Simulation summary

compound, system, functional, remark, result
clean Si(001)-(2×1), "reaction PH2C(CH3)3(g) → PHC(CH3)3* + H* (dissociative adsorption) at neighbouring atoms of two dimers in one row (bare Si and bare Si), 2.36 nm² cell", RPBE//r2SCAN+rVV10, not checked against measurements, "pre-reaction adsorption energy, negative when bound -0.85 eV"
amorphous SiO₂ surface bearing 4.1 OH per square nanometer, "etch step (*O)3SiF + Cl2(g) → (*O)2SiClF + *OCl (Cl2 breaking the Si-O back bond), at the Si that starts bonded to F at 1.58, O at 1.60, O at 1.61 and O at 1.63 Å, whose 1.63 Å bond breaks, 1.45 nm² cell", HSE06-D3(BJ)//r2SCAN+rVV10, "not checked against measurements; one patch of a glass that a learned potential made; one site of one small amorphous model; the reference surface relaxed to a lower form; the surface is metastable, as it has a lower form", initial-state adsorption energy Ead (negative for binding) -0.45 eV; E(product) − E(separated reactants) 0.63 eV; reaction energy ΔE at the best site identified (product minus isolated reactants) 0.05 eV